Calculated properties

| compound | symmetry | case | functional | remark | calculated lowest direct band-gap energy E_dir [eV] | experimental value |
|---|---|---|---|---|---|---|
| GaAlSb2 | R3m | - | PBE0@PBE | doubtful: the k-mesh, or the interpolation on it, may be too coarse | 1.494 | - |
| Sr2LaNbO6 | Pmm2 | - | HSE06@PBE | - | 4.271 | - |
| GeSi5 | C2/m | -1.5% uniaxial strain along [001], other dimensions held | GFN1-xTB (tight binding) | - | 0.458 | - |
| K3IBr2 | P-3m1 | - | PBE | - | 3.691 | - |
| ZrSnSe4 | I-4 | - | PBEsol | - | 1.066 | - |
| gallium arsenide (GaAs) | - | - | r2SCAN+rVV10 | - | 0.999 | band gap 1.4 eV (zincblende) |
| BAlP2 | P3m1 | - | PBE0@PBE | - | 2.777 | - |
| BaBiO2Br | I4mm | -1% uniaxial strain along [110] | GLLB-SC | - | 4.409 | - |